Relaxed structures from a DFT study of an O vacancy near the interface of amorphous La2O3 on amorphous SiO2

They can include metastable forms and reference structures, such as a clean host or a free molecule. Learned potentials proposed many of the starting structures, and made any amorphous part.

A periodic cell (La36O123Si35), relaxed in r2SCAN:
194
Lattice="11 0 0 0 11 0 0 0 26.0342" pbc="T T T"
La 4.849 10.464 0.03
Si 1.388 3.915 0.054
O 5.692 8.105 0.236
O 0.906 8.22 0.3
La 1.283 0.864 0.419
O 9.832 0.663 0.592
O 7.313 10.858 0.554
La 8.722 3.05 0.842
O 2.758 3.358 0.801
O 0.141 3.348 0.918
La 10.341 6.45 0.901
O 2.959 10.415 1.061
La 2.813 7.108 1.357
O 6.061 3.34 1.564
O 8.798 5.023 2.252
O 5.329 10.604 2.434
O 9.507 8.358 2.538
La 7.226 9.047 2.457
O 0.935 6.152 2.566
O 1.216 0.901 2.834
La 6.444 5.397 2.782
O 8.539 2.047 2.896
O 4.089 5.798 2.912
La 10.018 0.066 3.225
La 2.688 3.916 3.28
La 6.264 1.601 3.411
O 2.691 8.33 3.384
La 3.088 10.633 3.445
O 6.373 7.548 4.014
O 3.909 2.197 4.104
La 0.178 7.606 4.198
La 9.566 3.932 4.29
O 7.909 10.274 4.373
O 6.887 4.126 4.551
O 0.962 3.723 4.83
O 0.296 9.875 4.866
O 10.148 1.649 5.007
La 3.989 7.191 4.96
O 3.558 4.964 5.584
O 9.958 5.833 5.649
O 6.32 1.498 5.721
La 1.296 1.553 5.682
O 2.998 10.681 5.978
O 1.771 7.379 6.074
La 7.417 8.514 6.073
La 5.3 3.52 6.211
La 8.456 0.97 6.404
La 1.422 5.143 6.758
O 5.264 8.162 6.861
La 1.277 9.47 7.048
O 8.745 3.078 7.545
O 7.361 10.305 7.619
O 1.525 2.764 7.66
La 4.844 10.519 7.707
O 10.563 0.18 7.768
La 8.786 5.597 7.82
O 8.838 7.915 7.844
O 6.251 4.919 8.071
O 5.008 1.988 8.299
O 10.908 5.199 8.606
O 2.796 9.839 8.66
O 2.896 5.378 8.839
La 10.577 2.715 9.116
La 4.828 6.786 9.052
La 9.27 9.814 9.188
La 7.021 2.906 9.257
La 3.16 2.925 9.368
O 5.2 9.107 9.804
O 8.867 1.331 10.057
O 8.543 4.503 10.136
La 1.162 6.031 10.447
O 0.143 8.576 10.547
O 1.128 3.627 10.71
O 2.598 1.182 10.888
La 2.794 9.767 10.891
O 6.124 6.551 11.129
O 3.191 7.245 11.123
O 4.153 3.777 11.52
O 8.481 9.8 11.454
O 6.515 2.38 11.577
La 6.352 8.83 11.715
La 8.024 5.315 12.139
La 8.516 1.126 12.261
Si 5.367 3.145 12.414
O 4.784 10.492 12.441
La 1.976 2.552 12.559
O 10.654 6.221 12.646
La 10.282 8.725 12.676
La 4.246 6.071 12.79
O 0.003 1.422 13.039
O 1.557 9.676 13.106
O 5.98 4.41 13.206
O 1.944 5.029 13.184
O 8.819 3.344 13.296
O 4.59 2.049 13.384
O 8.191 7.547 13.398
Si 4.723 0.445 13.717
Si 0.574 5.594 13.829
O 5.685 7.65 13.929
O 9.496 10.664 14.057
O 3.341 0.182 14.531
Si 10.599 0.755 14.476
Si 2.057 10.173 14.544
O 6.111 0.292 14.589
Si 7.138 7.697 14.633
O 10.771 4.461 14.688
Si 9.466 3.471 14.76
O 0.963 6.808 14.904
O 0.875 0.068 15.248
O 9.962 2.022 15.329
O 3.534 6.311 15.422
O 2.524 8.863 15.401
O 7.36 9.11 15.417
O 8.327 4.086 15.761
O 7.435 6.562 15.768
Si 2.238 7.322 15.754
Si 6.715 10.498 15.885
O 5.678 4.719 16.212
Si 7.269 5.109 16.435
Si 4.265 5.385 16.603
O 7.822 0.393 16.661
O 5.468 10.239 16.888
O 3.144 4.277 16.981
O 2.097 7.267 17.372
O 0.993 2.884 17.753
O 4.517 6.397 17.844
Si 8.304 1.126 18.013
O 7.596 5.12 18.045
O 9.914 1.31 18.109
O 7.581 2.563 18.189
Si 2.418 3.496 18.198
Si 3.357 7.395 18.404
Si 5.197 9.851 18.426
O 3.914 8.889 18.502
O 3.43 2.312 18.615
Si 10.773 2.521 18.762
O 9.779 3.797 18.936
Si 8.154 3.885 18.944
O 6.53 9.121 19.039
O 4.859 0.188 19.274
O 7.874 0.313 19.329
O 2.052 4.474 19.447
Si 3.791 1.269 19.792
O 2.923 6.899 19.853
Si 7.605 9.887 19.991
O 0.386 2.125 20.218
O 9.048 9.172 20.213
O 2.459 0.499 20.289
O 7.677 3.908 20.494
Si 2.598 5.495 20.572
O 4.43 2.145 21
Si 1.121 0.965 21.088
O 3.958 4.818 21.132
O 0.314 8.139 21.183
O 0.075 10.745 21.163
Si 10.261 9.363 21.295
O 6.825 10.134 21.378
O 1.553 5.896 21.757
Si 4.459 3.489 21.893
Si 7.531 3.692 22.092
Si 1.342 7.453 22.238
O 2.847 8.106 22.219
O 1.632 1.522 22.524
O 5.941 3.723 22.462
O 8.141 2.276 22.649
O 9.532 9.377 22.727
O 8.184 4.957 22.852
Si 6.29 10.073 22.869
O 4.731 9.691 23.062
O 3.508 3.308 23.195
Si 3.854 8.371 23.435
O 6.391 0.513 23.598
O 0.814 7.752 23.733
O 7.135 8.961 23.68
Si 2.454 2.174 23.767
O 4.88 7.185 23.802
Si 8.723 8.713 23.931
Si 7.665 1.49 24.042
O 8.985 7.143 24.096
Si 8.309 5.669 24.3
O 1.357 2.979 24.678
O 0.937 10.345 24.684
O 3.354 1.297 24.786
O 3.02 8.677 24.807
Si 1.312 8.832 24.911
O 7.057 2.614 25.022
O 6.837 5.922 24.977
Si 5.507 6.827 25.286
O 9.12 9.46 25.3
O 9.21 4.907 25.351
La 4.909 3.508 25.686
Si 8.673 10.996 25.715
O 1.401 5.492 25.9
O 4.529 5.779 26.021

A periodic cell (La36O123Si35, charge +1, net moment 1 μB), relaxed in r2SCAN:
194
Lattice="11 0 0 0 11 0 0 0 26.0342" pbc="T T T"
La 4.807 10.425 0.036
Si 1.387 3.91 0.052
O 5.685 8.098 0.235
O 0.912 8.203 0.3
La 1.322 0.881 0.454
O 7.31 10.817 0.459
O 9.851 0.644 0.564
La 8.722 3.058 0.84
O 2.753 3.345 0.81
O 0.14 3.334 0.908
La 10.344 6.444 0.904
O 2.947 10.403 1.084
La 2.816 7.081 1.383
O 6.127 3.304 1.508
O 8.788 5.02 2.24
O 5.353 10.591 2.396
O 9.488 8.424 2.506
La 7.175 8.993 2.519
O 0.915 6.148 2.575
O 8.565 2.011 2.844
La 6.429 5.346 2.795
O 1.21 0.89 2.851
O 4.077 5.747 2.912
La 10.012 0.03 3.281
La 2.662 3.858 3.333
La 6.293 1.565 3.445
O 2.73 8.322 3.39
La 3.086 10.652 3.487
O 3.977 2.168 4.017
O 6.372 7.49 4.047
La 0.153 7.584 4.221
La 9.559 3.909 4.301
O 7.857 10.274 4.372
O 6.906 4.044 4.534
O 0.934 3.66 4.886
O 0.266 9.842 4.898
O 10.068 1.627 5.031
La 3.98 7.158 4.972
O 3.541 4.909 5.577
O 9.954 5.829 5.63
La 1.178 1.503 5.835
O 6.267 1.451 5.764
O 2.947 10.701 5.974
O 1.766 7.355 6.057
La 7.39 8.544 6.121
La 5.308 3.515 6.231
La 8.42 1.004 6.486
La 1.413 5.125 6.782
O 5.224 8.192 6.859
La 1.275 9.422 7.078
O 8.722 3.123 7.546
O 10.586 0.19 7.71
O 1.47 2.795 7.739
O 7.34 10.311 7.66
La 4.823 10.568 7.704
La 8.778 5.629 7.815
O 8.864 7.951 7.831
O 6.253 4.958 8.052
O 4.99 2.035 8.306
O 10.897 5.255 8.62
O 2.763 9.944 8.665
O 2.886 5.414 8.835
La 4.813 6.819 9.06
La 10.539 2.826 9.212
La 9.306 9.841 9.198
La 6.998 2.957 9.28
La 3.142 2.958 9.409
O 5.159 9.154 9.79
O 8.838 1.365 10.042
O 8.562 4.525 10.132
La 1.165 6.098 10.461
O 0.138 8.612 10.525
O 1.125 3.694 10.75
O 2.6 1.243 10.94
La 2.813 9.834 10.9
O 6.133 6.595 11.105
O 3.194 7.293 11.109
O 8.494 9.841 11.438
O 4.153 3.838 11.532
O 6.51 2.437 11.588
La 6.356 8.879 11.683
La 8.028 5.367 12.137
La 8.495 1.155 12.263
Si 5.367 3.207 12.427
O 4.82 10.57 12.413
La 1.972 2.614 12.607
O 10.649 6.273 12.65
La 10.284 8.771 12.678
La 4.244 6.129 12.792
O 10.993 1.456 13.013
O 1.567 9.704 13.099
O 5.989 4.475 13.207
O 1.949 5.099 13.184
O 8.839 3.384 13.253
O 4.591 2.113 13.4
O 8.179 7.613 13.359
Si 4.74 0.503 13.703
Si 0.573 5.648 13.832
O 5.674 7.734 13.89
O 9.5 10.696 14.051
O 3.36 0.212 14.509
Si 10.601 0.794 14.456
Si 2.068 10.215 14.533
O 6.136 0.355 14.568
Si 7.127 7.761 14.595
Si 9.47 3.508 14.725
O 10.782 4.49 14.669
O 0.95 6.856 14.913
O 0.889 0.128 15.223
O 9.954 2.059 15.305
O 3.53 6.366 15.414
O 2.515 8.913 15.409
O 7.358 9.158 15.401
O 8.314 4.125 15.702
O 7.418 6.602 15.7
Si 2.23 7.371 15.757
Si 6.711 10.545 15.867
O 5.665 4.759 16.177
Si 7.257 5.153 16.369
Si 4.256 5.423 16.584
O 7.811 0.415 16.684
O 5.434 10.289 16.836
O 3.133 4.311 16.948
O 2.096 7.306 17.374
O 0.994 2.906 17.738
O 4.511 6.415 17.84
Si 8.297 1.167 18.021
O 7.612 5.181 17.969
O 9.907 1.345 18.116
O 7.58 2.61 18.167
Si 2.415 3.535 18.172
Si 3.361 7.425 18.399
Si 5.197 9.892 18.376
O 3.929 8.916 18.492
O 3.441 2.365 18.601
Si 10.773 2.56 18.751
O 9.78 3.84 18.916
Si 8.159 3.954 18.871
O 6.56 9.173 18.939
O 4.867 0.222 19.243
O 7.867 0.374 19.36
O 2.04 4.52 19.414
Si 3.8 1.304 19.76
O 2.93 6.936 19.853
Si 7.618 9.902 19.93
O 0.389 2.177 20.213
O 9.072 9.206 20.15
O 2.463 0.539 20.256
O 7.635 4.048 20.407
Si 2.578 5.529 20.551
O 4.438 2.165 20.986
Si 1.131 1.005 21.061
O 3.922 4.835 21.13
O 0.079 10.788 21.131
O 0.325 8.179 21.163
Si 10.274 9.402 21.24
O 6.817 10.03 21.328
O 1.534 5.929 21.74
Si 4.441 3.51 21.874
Si 7.5 3.798 21.982
Si 1.34 7.485 22.224
O 2.852 8.125 22.218
O 5.934 3.771 22.421
O 1.645 1.529 22.511
O 8.105 2.335 22.47
O 9.525 9.423 22.673
O 8.194 4.979 22.813
Si 6.315 9.997 22.823
O 4.758 9.677 23.084
O 3.533 3.298 23.201
Si 3.852 8.365 23.44
O 6.474 0.466 23.508
O 0.81 7.794 23.72
O 7.168 8.925 23.674
Si 7.582 1.601 23.819
Si 2.465 2.169 23.762
O 4.867 7.171 23.808
Si 8.762 8.676 23.852
O 9.049 7.12 24.003
Si 8.336 5.675 24.267
O 1.373 2.976 24.676
O 0.931 10.359 24.727
O 3.367 1.291 24.785
O 3.023 8.694 24.809
O 6.878 5.968 24.949
Si 1.313 8.842 24.922
O 7.106 2.58 24.957
O 9.225 4.904 25.32
Si 5.522 6.819 25.283
O 9.191 9.382 25.251
La 4.877 3.485 25.721
O 1.406 5.486 25.906
Si 8.747 10.805 25.853
O 4.571 5.752 26.027

A periodic cell (La36O123Si35, charge +1, net moment 1 μB), relaxed in r2SCAN:
194
Lattice="11 0 0 0 11 0 0 0 26.0342" pbc="T T T"
Si 1.277 3.908 0.045
O 7.271 0.392 0.084
La 4.889 10.464 0.092
O 5.715 8.111 0.298
O 0.904 8.21 0.366
Si 8.649 10.663 0.419
La 1.289 0.877 0.494
O 9.887 0.639 0.696
La 8.575 2.938 0.677
O 10.979 3.336 0.808
O 2.596 3.338 0.881
La 10.268 6.376 0.906
O 2.996 10.512 1.129
La 2.746 7.016 1.428
O 6.091 3.274 1.53
O 8.708 4.925 2.134
O 5.466 10.499 2.386
O 0.861 6.034 2.62
O 9.459 8.107 2.584
La 7.187 8.806 2.605
O 8.567 1.997 2.781
O 1.225 0.895 2.939
La 6.471 5.229 2.91
O 4.104 5.664 2.886
La 10.013 0.009 3.317
La 2.694 3.777 3.382
O 2.756 8.284 3.417
La 6.363 1.458 3.468
La 3.114 10.636 3.501
O 4.076 2.118 3.985
La 9.651 3.837 4.147
O 6.386 7.368 4.186
La 0.124 7.505 4.251
O 7.874 10.195 4.388
O 7.01 3.89 4.605
O 0.966 3.561 4.919
O 0.252 9.783 4.945
O 10.009 1.61 5.036
La 3.986 7.103 4.994
O 3.571 4.838 5.584
O 9.992 5.722 5.609
O 6.199 1.294 5.82
La 1.117 1.427 5.904
O 2.941 10.677 5.964
O 1.794 7.296 6.105
La 5.325 3.428 6.245
La 7.375 8.536 6.188
La 8.396 1.006 6.537
La 1.416 5.058 6.79
O 5.183 8.186 6.89
La 1.298 9.368 7.078
O 8.687 3.079 7.628
O 10.57 0.188 7.697
O 7.36 10.29 7.733
La 4.814 10.591 7.68
O 1.456 2.758 7.786
La 8.785 5.576 7.754
O 8.892 7.912 7.825
O 6.251 4.946 8.041
O 4.993 2.038 8.327
O 10.892 5.221 8.614
O 2.724 10.081 8.667
O 2.882 5.383 8.846
La 4.804 6.792 9.046
La 9.342 9.82 9.195
La 10.528 2.824 9.265
La 6.984 2.979 9.331
La 3.134 2.935 9.438
O 5.098 9.152 9.783
O 8.833 1.368 10.08
O 8.561 4.551 10.144
La 1.162 6.093 10.453
O 0.164 8.597 10.511
O 1.13 3.697 10.784
La 2.839 9.848 10.886
O 2.618 1.252 11.002
O 6.127 6.597 11.096
O 3.184 7.282 11.089
O 8.524 9.838 11.423
O 6.518 2.445 11.634
O 4.164 3.845 11.557
La 6.369 8.894 11.626
La 8.039 5.388 12.136
La 8.483 1.132 12.279
O 4.89 10.617 12.391
Si 5.375 3.225 12.463
La 1.975 2.625 12.643
O 10.651 6.283 12.674
La 10.309 8.774 12.666
La 4.249 6.153 12.772
O 0.002 1.42 12.989
O 1.606 9.677 13.106
O 8.896 3.383 13.196
O 6.003 4.501 13.228
O 1.963 5.119 13.2
O 8.17 7.675 13.309
O 4.604 2.133 13.444
Si 4.783 0.516 13.701
Si 0.584 5.655 13.845
O 5.661 7.812 13.846
O 9.527 10.664 14.075
Si 10.626 0.775 14.441
O 3.415 0.173 14.507
Si 7.117 7.809 14.541
Si 2.103 10.205 14.533
O 6.186 0.378 14.569
Si 9.495 3.49 14.68
O 10.8 4.482 14.673
O 0.951 6.849 14.947
O 0.936 0.148 15.206
O 9.97 2.047 15.279
O 3.54 6.374 15.416
O 2.513 8.913 15.445
O 7.361 9.159 15.426
O 8.296 4.083 15.624
O 7.402 6.577 15.565
Si 2.236 7.369 15.775
Si 6.731 10.562 15.876
O 5.656 4.738 16.139
Si 7.25 5.143 16.249
Si 4.264 5.42 16.572
O 7.807 0.424 16.741
O 5.429 10.325 16.819
O 3.133 4.327 16.967
O 2.126 7.282 17.398
O 0.965 2.993 17.792
O 7.66 5.226 17.83
O 4.552 6.399 17.832
Si 8.281 1.183 18.08
O 9.89 1.387 18.155
O 7.568 2.639 18.219
Si 2.429 3.541 18.189
Si 3.409 7.414 18.396
Si 5.223 9.896 18.353
O 3.397 2.29 18.512
O 3.971 8.905 18.467
Si 10.76 2.593 18.799
Si 8.162 4.037 18.782
O 6.611 9.2 18.879
O 9.764 3.876 18.967
O 4.857 0.203 19.25
O 7.861 0.395 19.431
O 2.182 4.483 19.501
Si 3.742 1.263 19.702
O 3.013 6.948 19.87
Si 7.613 9.893 19.955
O 2.414 0.512 20.23
O 9.065 9.225 20.245
O 0.379 2.188 20.252
O 7.561 4.351 20.271
Si 2.672 5.563 20.6
O 4.343 2.19 20.903
Si 1.119 1 21.09
O 4.045 4.899 21.211
O 0.059 10.8 21.209
O 0.282 8.188 21.277
O 6.733 9.885 21.307
Si 10.238 9.423 21.371
Si 4.404 3.476 21.841
Si 7.587 4.105 21.823
O 1.616 5.968 21.77
O 6.018 3.514 22.32
Si 1.356 7.512 22.292
O 2.839 8.217 22.253
O 8.225 2.721 22.426
O 1.699 1.531 22.511
O 7.929 5.368 22.704
O 9.49 9.495 22.801
Si 6.231 10.229 22.768
O 6.339 0.833 22.989
O 4.686 9.877 23.098
O 3.588 3.273 23.205
Si 6.913 2.271 23.304
Si 3.851 8.514 23.462
Si 2.479 2.166 23.789
O 4.952 7.379 23.793
O 0.832 7.757 23.797
O 7.102 9.417 23.846
Si 8.641 8.911 24.026
O 8.762 7.32 24.123
Si 8.17 5.818 24.273
O 1.381 3.005 24.652
O 3.376 1.327 24.83
O 6.79 2.805 24.76
O 0.931 10.352 24.759
O 3.029 8.734 24.854
O 6.722 5.922 25.016
Si 1.313 8.84 24.985
O 9.117 4.929 25.16
Si 5.438 6.894 25.298
O 9.103 9.443 25.468
La 4.728 3.578 25.868
O 1.322 5.481 25.903
O 4.357 5.875 25.912

A periodic cell (La36O123Si35, charge +2), relaxed in r2SCAN:
194
Lattice="11 0 0 0 11 0 0 0 26.0342" pbc="T T T"
La 4.806 10.483 0.043
O 0.872 8.136 0.221
O 5.5 8.089 0.345
La 1.237 0.766 0.48
Si 8.868 10.296 0.527
O 7.304 10.713 0.569
La 8.589 2.873 0.712
La 10.415 6.171 0.662
O 9.817 0.595 0.77
O 10.971 3.392 0.777
O 2.615 3.237 0.861
O 2.919 10.3 1.109
La 2.793 7.217 1.399
O 6.089 3.349 1.495
O 9.124 9.244 1.768
O 8.793 5.076 2.124
O 0.894 6.177 2.487
O 5.239 10.729 2.475
La 6.878 9.139 2.606
O 8.522 2.133 2.836
La 6.483 5.419 2.766
O 1.175 0.913 2.891
O 4.108 5.799 2.87
La 9.954 0.172 3.365
La 2.69 3.936 3.354
La 6.247 1.699 3.495
O 2.716 8.333 3.472
La 3.031 10.711 3.532
O 3.933 2.207 4.047
O 6.392 7.476 4.135
La 9.577 3.999 4.213
La 0.323 7.536 4.293
O 7.833 10.269 4.415
O 6.907 4.114 4.51
O 0.955 3.771 4.889
O 0.149 9.74 4.878
La 4.049 7.18 5.012
O 10.04 1.773 5.086
O 3.576 4.963 5.6
O 9.938 5.916 5.596
O 6.298 1.552 5.785
La 1.18 1.617 5.869
O 2.851 10.783 6.003
O 1.787 7.384 6.082
La 7.441 8.58 6.181
La 5.363 3.614 6.301
La 8.419 1.086 6.567
La 1.459 5.158 6.853
O 5.236 8.264 6.878
La 1.247 9.486 7.114
O 8.698 3.174 7.637
O 10.608 0.251 7.718
O 7.352 10.356 7.698
O 1.479 2.852 7.774
La 8.797 5.671 7.845
La 4.834 10.582 7.768
O 8.894 7.994 7.912
O 6.281 5.038 8.076
O 5.021 2.095 8.341
O 10.916 5.296 8.65
O 2.772 9.918 8.684
O 2.907 5.433 8.861
La 4.823 6.87 9.101
La 10.543 2.876 9.275
La 9.331 9.891 9.251
La 7.004 3.015 9.365
La 3.159 2.975 9.453
O 5.18 9.195 9.801
O 8.848 1.406 10.084
O 8.579 4.587 10.178
La 1.186 6.127 10.51
O 0.188 8.688 10.568
O 1.14 3.729 10.787
La 2.78 9.851 10.936
O 2.587 1.263 10.96
O 6.134 6.631 11.141
O 3.208 7.318 11.122
O 8.515 9.873 11.467
O 4.177 3.846 11.565
O 6.521 2.43 11.652
La 6.365 8.925 11.708
La 8.05 5.411 12.188
La 8.508 1.165 12.316
O 4.811 10.601 12.423
Si 5.38 3.217 12.478
La 1.981 2.636 12.644
O 10.647 6.298 12.69
La 10.304 8.798 12.722
La 4.267 6.157 12.811
O 0.035 1.427 13.042
O 8.905 3.396 13.237
O 6.01 4.493 13.24
O 1.962 5.139 13.18
O 1.602 9.678 13.158
O 4.59 2.13 13.449
O 8.173 7.673 13.36
Si 4.753 0.513 13.728
Si 0.59 5.665 13.854
O 5.668 7.795 13.904
O 9.521 10.693 14.1
Si 10.637 0.781 14.491
O 3.396 0.193 14.56
O 6.179 0.361 14.556
Si 7.125 7.8 14.601
Si 2.103 10.197 14.591
Si 9.514 3.5 14.72
O 10.825 4.483 14.684
O 0.962 6.855 14.953
O 0.92 0.117 15.268
O 9.986 2.058 15.319
O 3.539 6.331 15.425
O 2.536 8.895 15.48
O 7.37 9.165 15.455
O 7.41 6.578 15.636
O 8.327 4.097 15.672
Si 2.25 7.346 15.796
Si 6.71 10.562 15.884
O 5.676 4.705 16.144
Si 7.261 5.132 16.305
Si 4.273 5.37 16.575
O 7.763 0.439 16.758
O 5.387 10.312 16.793
O 3.148 4.266 16.968
O 2.135 7.23 17.415
O 0.958 2.951 17.811
O 4.571 6.352 17.826
O 7.645 5.188 17.894
Si 8.256 1.154 18.116
O 9.866 1.357 18.17
Si 2.441 3.469 18.183
O 7.544 2.606 18.299
Si 5.218 9.847 18.321
Si 3.428 7.357 18.402
O 3.402 2.209 18.497
O 3.972 8.853 18.467
Si 10.752 2.549 18.818
Si 8.153 4.001 18.849
O 6.624 9.142 18.778
O 9.758 3.832 19.018
O 4.875 0.134 19.256
O 7.849 0.322 19.447
O 2.228 4.396 19.511
Si 3.743 1.183 19.689
O 3.068 6.861 19.874
Si 7.641 9.78 19.87
O 9.12 9.127 20.048
O 2.412 0.424 20.197
O 0.379 2.11 20.26
O 7.559 4.313 20.348
Si 2.723 5.475 20.6
O 4.337 2.102 20.906
Si 1.112 0.894 21.059
O 0.371 8.099 21.099
O 4.08 4.808 21.245
Si 10.268 9.282 21.203
O 6.796 9.653 21.246
O 0.045 10.697 21.169
O 1.661 5.896 21.759
Si 4.397 3.369 21.861
Si 7.548 4.089 21.902
Si 1.403 7.465 22.181
O 2.888 8.169 22.178
O 6.006 3.401 22.394
O 1.705 1.389 22.493
O 8.252 2.758 22.546
O 9.46 9.185 22.591
Si 6.306 10.097 22.686
O 6.49 0.706 22.812
O 7.774 5.402 22.762
O 4.749 9.814 23.049
O 3.556 3.157 23.213
Si 6.939 2.138 23.307
Si 3.883 8.465 23.397
O 0.827 7.76 23.662
Si 2.474 2.012 23.772
O 4.961 7.322 23.784
O 7.148 9.312 23.811
Si 8.7 8.83 23.943
Si 8.087 5.785 24.331
O 8.776 7.255 24.313
O 1.364 2.815 24.661
O 0.976 10.342 24.688
O 3.396 1.198 24.82
O 6.739 2.433 24.831
O 3.027 8.703 24.766
Si 1.312 8.812 24.865
O 9.016 4.785 25.119
O 6.674 5.909 25.142
O 9.326 9.602 25.175
Si 5.35 6.867 25.321
La 4.722 3.562 25.818
O 1.398 5.36 25.752
O 4.271 5.829 25.898
Si 1.324 3.799 26.027

A periodic cell (La36O123Si35, charge +1, net moment 1 μB), relaxed in r2SCAN:
194
Lattice="11 0 0 0 11 0 0 0 26.0342" pbc="T T T"
O 1.245 5.15 0.039
O 5.492 8.088 0.139
Si 1.301 3.569 0.162
O 0.971 8.136 0.159
La 1.168 0.49 0.379
O 7.283 10.439 0.53
La 8.633 2.492 0.614
Si 8.804 9.922 0.56
O 9.766 0.226 0.773
La 10.509 6.363 0.809
O 0.018 2.868 0.862
O 2.67 3.109 0.975
O 3.011 10.139 0.964
La 3.076 7.546 1.367
O 6.292 3.505 1.514
O 8.99 8.922 1.846
O 5.257 0.324 2.079
O 1.298 6.615 2.594
La 6.513 9.273 2.635
La 6.732 5.602 2.744
O 1.047 0.328 2.775
O 8.591 2.122 2.839
O 9.31 5.636 2.773
O 4.362 5.983 2.904
O 4.132 8.793 3.211
La 2.767 4.358 3.28
La 3.236 10.945 3.29
La 9.854 10.991 3.379
La 6.316 1.892 3.494
O 3.671 2.35 4.177
O 6.637 7.522 4.235
La 10.78 7.235 4.279
O 7.495 10.544 4.256
La 9.544 3.881 4.395
O 6.92 4.226 4.452
O 0.95 4.044 4.717
O 10.33 1.633 5.038
La 4.166 7.359 5.026
O 10.072 9.284 5.163
La 1.568 1.863 5.569
O 3.605 5.119 5.587
O 2.631 10.725 5.7
O 6.485 1.799 5.795
O 9.887 5.781 5.844
O 1.661 7.482 5.793
La 7.694 8.642 6.085
La 5.376 3.725 6.296
La 8.553 1.029 6.481
La 1.472 5.307 6.825
O 5.355 8.252 6.916
La 1.128 9.544 6.917
O 1.611 2.913 7.605
O 8.829 3.095 7.592
O 7.413 10.428 7.689
O 10.587 0.246 7.878
La 4.926 10.445 7.851
La 8.785 5.641 7.999
O 6.27 4.936 8.132
O 8.785 7.945 8.051
O 5.03 2.012 8.311
O 2.748 9.661 8.519
O 10.969 5.283 8.669
O 2.942 5.465 8.817
La 10.663 2.691 9.112
La 4.86 6.855 9.097
La 7.071 2.852 9.294
La 9.313 9.864 9.308
La 3.222 2.986 9.36
O 5.196 9.21 9.816
O 8.926 1.372 10.115
O 8.53 4.508 10.188
La 1.194 6.045 10.509
O 0.204 8.696 10.639
O 1.174 3.657 10.698
O 2.551 1.193 10.78
La 2.665 9.769 10.822
O 3.218 7.287 11.126
O 6.136 6.637 11.158
O 4.183 3.802 11.506
O 8.486 9.853 11.532
O 6.53 2.373 11.598
La 6.343 8.908 11.778
La 8.043 5.364 12.18
La 8.554 1.174 12.332
Si 5.387 3.167 12.414
O 4.718 10.526 12.43
La 2.006 2.552 12.53
O 10.631 6.237 12.651
La 4.27 6.109 12.801
La 10.296 8.765 12.769
O 0.057 1.448 13.093
O 1.937 5.057 13.134
O 1.574 9.734 13.112
O 6.001 4.436 13.198
O 8.875 3.388 13.302
O 4.585 2.083 13.376
O 8.183 7.609 13.415
Si 4.713 0.475 13.708
Si 0.581 5.617 13.817
O 5.678 7.713 13.943
O 9.525 10.703 14.107
O 6.123 0.305 14.548
Si 10.641 0.782 14.53
O 3.349 0.237 14.556
Si 2.089 10.201 14.557
O 10.808 4.496 14.714
Si 7.131 7.748 14.651
Si 9.505 3.503 14.777
O 0.985 6.859 14.849
O 0.899 0.061 15.296
O 9.988 2.055 15.358
O 3.536 6.286 15.391
O 2.587 8.87 15.365
O 7.358 9.151 15.449
O 8.339 4.106 15.747
O 7.423 6.582 15.745
Si 2.266 7.336 15.716
Si 6.677 10.536 15.887
O 5.691 4.705 16.179
Si 7.272 5.128 16.407
Si 4.256 5.33 16.563
O 7.73 0.448 16.716
O 5.385 10.267 16.829
O 3.152 4.184 16.883
O 2.101 7.274 17.324
O 0.998 2.742 17.677
O 4.486 6.321 17.821
O 7.631 5.161 18.001
Si 8.246 1.143 18.079
O 9.86 1.28 18.122
Si 2.397 3.429 18.105
O 7.564 2.597 18.29
Si 3.355 7.359 18.366
Si 5.196 9.84 18.372
O 3.951 8.834 18.488
O 3.429 2.312 18.642
Si 10.775 2.476 18.719
O 9.825 3.792 18.866
Si 8.206 3.953 18.916
O 6.585 9.126 18.874
O 1.925 4.486 19.25
O 4.852 0.151 19.262
O 7.834 0.314 19.399
Si 3.783 1.232 19.791
O 2.883 6.85 19.794
Si 7.643 9.808 19.907
O 9.119 9.155 20.101
O 0.385 2.093 20.184
O 2.441 0.452 20.261
Si 2.481 5.427 20.43
O 7.775 4.155 20.466
O 4.428 2.083 21.024
O 3.767 4.673 21.012
O 0.435 8.169 21.022
Si 1.106 0.929 21.064
Si 10.299 9.3 21.225
O 0.026 10.74 21.215
O 6.855 9.804 21.31
O 1.47 5.845 21.629
Si 4.382 3.468 21.864
Si 7.431 3.829 21.997
Si 1.396 7.411 22.082
O 2.916 8.042 22.107
O 5.842 4 22.292
O 7.758 2.288 22.444
O 1.649 1.494 22.486
O 9.59 9.048 22.651
Si 6.511 9.685 22.847
O 8.174 4.829 23.01
O 4.91 9.534 23.104
O 3.516 3.257 23.227
Si 3.913 8.255 23.341
Si 6.663 1.617 23.478
O 6.968 0.016 23.644
O 0.858 7.623 23.592
O 7.263 8.458 23.573
O 4.858 7.008 23.71
Si 2.482 2.075 23.751
Si 8.855 8.389 23.905
O 9.164 6.841 24.274
Si 8.258 5.494 24.479
O 0.939 10.212 24.505
O 3.388 1.158 24.725
O 1.381 2.772 24.728
O 3.041 8.598 24.67
Si 1.352 8.709 24.74
O 6.712 2.245 24.966
O 6.786 5.887 25.074
Si 5.409 6.759 25.243
O 9.253 9.167 25.234
O 8.988 4.667 25.631
La 4.891 10.569 25.843
La 4.793 3.496 25.896
O 4.372 5.763 25.98
